| Formula | Symmetry | System | Theory | Result |
|---|---|---|---|---|
| WCr4Ga | F-43m | Cu substituting for Cr, 1 in 16 | MACE-MPA-0 (machine-learned potential) | ΔE_sub 0.79 eV |
| BaPdGeSi2 | I4mm | neutral Pd vacancy, 45-atom cell | DFT-LDA | DOS within ~0.4 eV of E_F 0.365 states/eV per atom |